Computed values

Formula & Space group & Case & Method & Remark & Result \\
\hline
c-In$_{2}$O$_{3}$ & - & substitutional selenium impurity at the oxygen site, charge state +1, total spin 1/2, approximate point group C1 & DD-PBE0 on HSE06 geometries & this charge is never the stable one & total net spin on indium atoms 0.04 electrons; total net spin on oxygen atoms 0.55 electrons; total net spin on selenium atoms 0.41 electrons \\
zinc-blende InP & F-43m & Si on In's site next to a vacancy of P, charge +1, spin 1/2, about Cs symmetry & r2SCAN on HSE06 geometries & - & total net spin on indium atoms 0.17 electrons; total net spin on phosphorus atoms 0.31 electrons; total net spin on silicon atoms 0.52 electrons \\